DFT results

Si-terminated (021) surface of C49-TiSi2 containing one Zn-on-Ti point defect at a depth of 1.3 Å, axes a < c < b, Zn relaxes off the site by BEEF-vdW on rescaled rev-vdW-DF2 geometries (remark: the same calculation in rev-vdW-DF2 missed its lab check on pure metals; the real surface would probably be partly covered by its own adatoms) → substitution energy (Zn taken from solid Zn, Ti returned to solid Ti) 2.38 eV